Simulation summary

We ran r2SCAN on AlGeP (011̄2) (#156) (remark: may be polar) and found that its γ_surf is 1.17 J m⁻². When CaY₂O₄ (100) (#227) (alternative termination) is calculated with r2SCAN (remark: may be polar), the γ_surf is 1.60 J m⁻².